{"formula": "cubic RuMnScH6", "sg": "F-43m, cubic", "xc": "r2SCAN meta-GGA", "magnetic moment [μ_B/atom]": 0.45}
{"formula": "rhombohedral MnH4P2O4", "sg": "R-3, rhombohedral", "xc": "HSE06 hybrid DFT", "theoretical E_g [eV]": 5.20}
{"formula": "monoclinic RuV", "sg": "P2/m, monoclinic", "xc": "r2SCAN meta-GGA", "g(E_F) [per eV per atom]": 0.48}
{"formula": "rhombohedral CeNa2KI6", "sg": "R3, rhombohedral", "xc": "r2SCAN+U", "m_e* (DOS) [mₑ]": 29, "N_c at room temperature [per cm³]": 3.9e+21, "gap to the next-higher conduction band in the same spin channel [eV]": 0.00, "energy separation to the opposite-spin conduction band minimum [eV]": 0.89, "hole DOS effective mass [mₑ]": 20, "effective valence band density of states (300 K) [per cm³]": 2.2e+21}
{"formula": "tetragonal TaCu2NaSe4", "sg": "P-42m, tetragonal", "xc": "r2SCAN+rVV10 shifted to the HSE06 gap", "real part of the refractive index at 589 nm with the electric field perpendicular to c": 2.57, "real part of the refractive index for E ∥ c at 589 nm": 2.29}
{"formula": "orthorhombic Na7H5O", "sg": "Cmcm, orthorhombic", "xc": "r2SCAN shifted to the HSE06 gap", "direct absorption onset at α = 1 μm⁻¹ [eV]": 3.86, "theoretical E_onset − E_g [eV]": 0.05, "direct absorption onset at α = 10 μm⁻¹ [eV]": 4.69, "absorption coefficient at 589 nm from direct transitions [per μm]": 0.00, "ideal solar cell efficiency for a 0.5 μm thick absorber with direct absorption only [%]": 0.1}
{"formula": "monoclinic PdZr2Si2", "sg": "C2/m, monoclinic", "xc": "r2SCAN meta-GGA", "NN Si–Si separation [angstrom]": 2.36, "Pd–Si nearest-neighbor distance [angstrom]": 2.40, "Zr–Si nearest-neighbor distance [angstrom]": 2.73}
{"formula": "orthorhombic TiZn2ON2", "sg": "Cmc21, orthorhombic", "xc": "r2SCAN meta-GGA", "principal EFG component V_zz at the Zn site [×10²¹ V/m²]": 10.7, "η of the EFG at Zn": 0.06, "modulus of the zinc nuclear quadrupole coupling e²Qq/h [MHz]": 31.5, "maximum zinc nuclear quadrupole resonance (NQR) frequency [MHz]": 9.45, "principal EFG component V_zz at the Ti site [×10²¹ V/m²]": -3.56, "η of the EFG at Ti": 0.62}
{"formula": "orthorhombic ReRb2O2F4", "sg": "Cmc21, orthorhombic", "xc": "r2SCAN meta-GGA", "average Bader charge of Rb [e]": 0.92, "average Bader charge of Re [e]": 2.94, "average Bader charge of O [e]": -0.93, "average Bader charge of F [e]": -0.73}
{"formula": "monoclinic TaYCa2N4", "sg": "P2/m, monoclinic", "xc": "r2SCAN with spin–orbit coupling", "SOC-induced valence-band spin splitting [meV]": 0.00, "spin-splitting parameter α of the valence band [eV Å]": 0.00, "conduction-band spin splitting Δ_c [meV]": 0.00, "CB spin-splitting coefficient α [eV Å]": 0.00}
{"formula": "orthorhombic SnHoGe", "sg": "Cmcm, orthorhombic", "xc": "r2SCAN meta-GGA", "modulus of elasticity in shear [GPa]": 45.9, "E-modulus [GPa]": 114, "Poisson ratio": 0.24, "volumetric mass density [g cm⁻³]": 8.45, "bulk modulus of elasticity [GPa]": 70.0, "universal anisotropy factor A_U": 0.67}
{"formula": "tetragonal CuRh2Te", "sg": "I4/mmm, tetragonal", "xc": "r2SCAN meta-GGA", "theoretical E_g [eV]": 0.00}